Calculated properties

Calculations on In2SeS (space group #160) with PBE+D3(BJ) yield a density of 5.143 g/cm³, a mean distance to the nearest neighbour of 2.592 Å, a lattice constant a of 3.949 Å and a mean distance from the In site to its 4 nearest neighbours of 2.640 Å.
With PBEsol, we obtain for Li2GeCrS6 (space group #146) a density of 3.135 g/cm³, a mean distance to the nearest neighbour of 2.270 Å, a lattice constant a of 6.053 Å, a lattice constant c of 16.57 Å and a mean distance from the Cr site to its 6 nearest neighbours of 2.271 Å.
With PBEsol, we obtain for the lanthanum yttrium nitride LaY2N3 (space group #164) a density of 6.405 g/cm³, a mean distance to the nearest neighbour of 2.476 Å, a lattice constant a of 3.517 Å, a lattice constant c of 8.682 Å and a mean distance from the La site to its 6 nearest neighbours of 2.569 Å.
Calculations on the Eu-Pd-Cd-In compound EuPdCdIn (space group #216) with PBEsol yield a density of 9.318 g/cm³, a mean distance to the nearest neighbour of 3.040 Å, a lattice constant a of 7.022 Å and a mean distance from the In site to its 8 nearest neighbours of 3.040 Å.
Calculations on the zirconium carbide ZrC (space group #166) with PBEsol yield a density of 5.212 g/cm³, a mean distance to the nearest neighbour of 1.812 Å, a lattice constant a of 3.461 Å, a lattice constant c of 19.03 Å and a mean distance from the Zr site to its 3 nearest neighbours of 2.181 Å. Measurements on ZrC (Fm-3m) find a density of 6730 kg/m³.
Calculations on the Fe-Co-Pd-Ni compound FeCoPdNi (space group #47) with PBEsol yield a density of 9.846 g/cm³, a mean distance to the nearest neighbour of 2.529 Å, a lattice constant a of 3.565 Å, a lattice constant b of 3.588 Å, a lattice constant c of 3.691 Å and a mean distance from the Co site to its 12 nearest neighbours of 2.556 Å.
Calculations on the titanium selenide TiSe2 (space group #205) (under 2 GPa pressure) with PBE+D3(BJ) yield a density of 5.723 g/cm³, a mean distance to the nearest neighbour of 2.551 Å and a shortest distance from Ti to another atom of 2.551 Å. When TiSe2 (hexagonal, P-3m1) at ambient pressure is measured, the density is 5.26 g/cm³.
Calculations on Al2SbBi (space group #99) with PBE+D3(BJ) yield a density of 6.004 g/cm³, a mean distance to the nearest neighbour of 2.799 Å, a lattice constant a of 4.260 Å, a lattice constant c of 5.863 Å and a mean distance from the Al site to its 12 nearest neighbours of 3.363 Å.
With PBE, we obtain for CdMgSSe (space group #160) a density of 3.913 g/cm³, a mean distance to the nearest neighbour of 2.519 Å, a lattice constant a of 4.213 Å, a lattice constant c of 20.52 Å and a mean distance from the Mg site to its 4 nearest neighbours of 2.551 Å.
With PBE+D3(BJ), we obtain for the tungsten platinum sulfide W2PtS6 (space group #156) a density of 7.824 g/cm³, a mean distance to the nearest neighbour of 2.415 Å, a lattice constant a of 3.211 Å, a lattice constant c of 17.95 Å and a mean distance from the Pt site to its 6 nearest neighbours of 2.414 Å.
Calculations on the Mn-Fe-Co-In compound MnFeCoIn (space group #216) with PBEsol (remark: doubtful) yield a density of 9.098 g/cm³.
Calculations on the cesium rubidium bromide CsRbBr8 (space group #7) with PBE yield a density of 3.447 g/cm³, a mean distance to the nearest neighbour of 2.761 Å, a lattice constant a of 9.896 Å, a lattice constant b of 8.288 Å, a lattice constant c of 10.83 Å and a β of the conventional cell of 111.6 °.
With PBE, we obtain for WC-type VN a density of 6.263 g/cm³, a mean distance to the nearest neighbour of 2.063 Å, a lattice constant a of 2.741 Å, a lattice constant c of 2.647 Å and a shortest distance from V to another atom of 2.063 Å. Experimentally, VN (Fm-3m) has a density of 6.1 g/cm³ (300 K).
Calculations on the cesium nickel fluoride Cs2NiF6 (space group #225) with PBE yield a density of 3.889 g/cm³, a mean distance to the nearest neighbour of 2.133 Å, a lattice constant a of 9.081 Å and a mean distance from the Cs site to its 12 nearest neighbours of 3.243 Å. Measurements on it find a = 8.92 Å (cubic).
With PBEsol, we obtain for rock-salt SnTe (space group #225) (under biaxial strain of +3% in the (001) plane) a density of 6.211 g/cm³, a mean distance to the nearest neighbour of 3.142 Å, a shortest distance from Te to its first shell of neighbours of 3.142 Å, a longest distance from Te to its first shell of neighbours of 3.237 Å and a strain normal to the (001) plane of -0.052 %. When unstrained SnTe (cubic, Fm-3m) is measured, the density is 6.45 g/cm³.
Calculations on Pb2AsTaO6 (space group #225) with PBE yield a density of 9.029 g/cm³, a mean distance to the nearest neighbour of 2.194 Å, a lattice constant a of 8.261 Å and a mean distance from the As site to its 6 nearest neighbours of 2.136 Å.